[r2SCAN+rVV10] α-cristobalite SiO2(101) with 4.9 single silanols per nm², etch step (*O)3SiF + HF(g) + HF(g) → (*O)2SiF2 + *OH + HF(g) (HF breaking the Si-O back bond, with a second HF as the proton's relay), 1.63 nm² cell (remark: not checked against measurements): co-adsorption energy of both molecules before reaction (negative if bound) = -1.31 eV, reaction energy (from the separated reactants to the separated products) = 0.05 eV, reaction energy (from the separated reactants to the separated products, at the best site found) = -0.47 eV, reaction energy (from the separated reactants to the adsorbed products, before desorption) = -0.37 eV